DFT results

Q: What does PET-OMat-S (machine-learned potential) give for GeNiPtSi (space group Pm, #6)?
A: The formation energy is -0.5 eV/atom.

Task: estimate the PET-OMat-S (machine-learned potential) result for GeSi (space group Cm, #8).
Answer: formation energy 0.0 eV/atom